{"formula": "o-hafnium oxide", "sg": "Pca21", "case": "(N(O) + Sr(Hf)) complex, charge 0, spin 1/2, on the O site with 3 Hf at a mean 2.10 Å, about C1 symmetry, nucleus: N with 1 O at 1.38 Å, 2 Hf at 2.16 to 2.17 Å and 1 Sr at 2.71 Å, part of the defect and with the most spin", "xc": "r2SCAN on HSE06 geometries", "remark": "the electron may be partly the host's own", "CQ(¹⁴N) [MHz]": -6.68, "Voronoi atomic spin population ρ [electrons]": 0.731}